Computed values

Crystal; Space group; System; Theory; Atomic volume [Å^3/atom]
HfZrCl8; P2; +2% biaxial strain in the (100) plane; PBE+D3(BJ); 28.1